rVV10 gives a sheet of InClBr2 [C2] (1-layer slab) an ionization potential of 7.5 eV.

GGA-PBEsol gives RhSn4 [Ccce] a volume of 23 Å³ per atom.

HSE06@PBE gives MgCd2Se2Te [Cmc21] a computed band gap of 1.4 eV.

GAM gives the (010) surface plane of SrYAuSe3 [P21/m] (4.1 Å thick film) a computed band gap of 1.4 eV.

MACE-MPA-0 (machine-learned potential) predicts that a neutral Cr vacancy in SrAgCrSe3 [P21/m] (24-atom cell, from the pure elements) has a formation energy of 1.8 eV.

r²SCAN gives the (100) surface plane of CaZn2Sn2 [I4/mmm] (4.5 Å thick film) a work function of 3.9 eV.

GGA-PBEsol gives Sn2Ge4Te3S3 [Pm] a formation energy of -0.2 eV per atom.

PET-OMat-S (machine-learned potential) gives neutral interstitial hydrogen in RuCoCu2Al6 [P3m1] (30-atom supercell, referenced to the pure elements) a formation energy of 0.1 eV.

HSE12s gives the (11-20) surface plane of Li2SrSe2 [P-3m1] (8.6 Å thick film) an ionization potential of 5.4 eV.

GGA-PBEsol predicts that the (11-20) surface plane of MgTi2C [R-3m] (9.2 Å thick film) has a surface energy of 2.3 J/m².

SevenNet-0 (machine-learned potential) gives a neutral vacancy on the chromium sublattice in Cr3Se8 [R-3] (33-atom simulation cell, Se-rich chemical potentials) a formation energy of 0.2 eV.

GGA-PBEsol gives Zr5Ru [C2/m] a density of states within about 0.2 eV of the Fermi level of 1.188 states/eV per atom, a shear modulus (Hill average) of 47.07 GPa, a Young's modulus (Hill average) of 123.9 GPa, a Poisson's ratio (Hill average) of 0.316, a longitudinal speed of sound in a polycrystal of 4.799 km/s and a transverse speed of sound in a polycrystal of 2.490 km/s.

vdW-DF2 gives neutral interstitial tin in ordered Si0.5Sn0.5 [P2/m] (24-atom simulation cell, Sn-rich chemical potentials) (remark: doubtful: it includes the strain energy of another functional's geometry) a formation energy of 3.1 eV.

PBEsol+DMFT predicts that D022 TiAl3 has a largest lasting moment of a d shell in the paramagnet of 0.154 μB and a largest instantaneous moment of a d shell of 1.669 μB.

r²SCAN+rVV10 gives the (001) surface plane of Ba4InO [I41/a] (4.5 Å thick film) a surface energy of 0.4 J/m².

r²SCAN predicts that the (110) surface plane of ordered FeGa0.2Al0.8 [P4/mmm] (6.0 Å thick film) has a net magnetic moment of 1.3 μB per atom.

GGA-PBEsol gives RbSnCl3 [P21/m] (remark: doubtful) a hole mass (harmonic mean over directions) of 0.929 m_e.

mBEEF predicts that SrS3 [P-421m] has a mean electron effective mass of 0.67 electron masses.

BLYP gives a selenium-for-tellurium substitution (site 1 of 3) in MgCd5Te6 [P-4m2] (on 1 of 12 sublattice sites) (remark: doubtful: it includes the strain energy of another functional's geometry) a substitution energy of -0.3 eV.

WC predicts that the (110) surface of HfTe4 [P4/mcc] (9.2 Å film) (remark: doubtful: it includes the strain energy of another functional's geometry) has a surface energy of 0.2 J/m².

LDA predicts that NbSi7N8O4 [P1] (pair in the far arrangement) has a net spin moment of the cell of 1.999 μB and a largest spin moment on one atom of 0.751 μB.

PBEsol+DMFT predicts that the (100) surface plane of Y2Cr2CSi2 [C2/m] (4.3 Å thick film) has a computed band gap of 0.0 eV.

LDA gives the (11-20) surface of SrGaSiH [P3m1] (4.2 Å film) an ionization potential of 4.0 eV.

GGA-PBEsol predicts that YTaN2O [Pnma] has an elastic Debye temperature of 558.5 K.

PET-OMAD-S (machine-learned potential) gives ScHf2Al3 [Imma] a formation energy of -0.4 eV per atom.

PET-MAD-S 1.6 (machine-learned potential) predicts that Ti3MoRh [Cmcm] has a formation energy of -0.5 eV per atom.

r²SCAN predicts that a lead-for-antimony substitution (site 2 of 2) in MgSb4Te7 [P-3m1] (on 1 of 12 sublattice sites) has a computed widest gap near the Fermi level of 0.412 eV and a computed gap between filled and empty levels of 0.000 eV.

r²SCAN predicts that YScAu2Ga2 [P-3m1] has a density of states within about 0.2 eV of the Fermi level of 0.344 states/eV per atom.

HISS gives an indium-for-palladium substitution in BaPdGa6 [P4/mmm] (on 1 of 4 sublattice sites) a density of states within about 0.4 eV of the Fermi level of 0.238 states/eV per atom.

HSE gives the (10-10) surface plane of Hf6Si2P [P-62m] (18.6 Å thick film) a density of states within about 0.2 eV of the Fermi level of 0.366 states/eV per atom.

r²SCAN+rVV10 predicts that TiMoC2 [R-3m] has a computed band gap of 0.0 eV.

r²SCAN gives the (101) surface plane of YMn2Ga4 [I4/mmm] (8.0 Å thick film) a work function of 4.5 eV.